DFT results

## gaseous [CoCl2]2
ωB97M-V//PBE0-D3(BJ) results
remark: spin-contaminated; a ground state's spin is unsure
energy of the septet relative to the singlet: 1.9 kJ/mol